DFT results

According to EAM (force field), W3Co [Pm-3n] has a cell volume per atom of 15.6 A^3/atom.

According to DFT-PBEsol, TiTa$_{2}$W$_{3}$ intermetallic [P4/mmm] has a ρλ figure of merit for basal-plane transport of 5.085 10⁻¹⁶ Ω m², a ρ × λ parallel to the c axis of 6.362 10⁻¹⁶ Ω m², a ν (Hill average) of 0.370, a speed of sound (longitudinal, polycrystalline) of 4.492 km s⁻¹, a shear sound speed (polycrystalline) of 2.040 km s⁻¹ and a Debye temperature derived from elastic moduli of 270.6 K.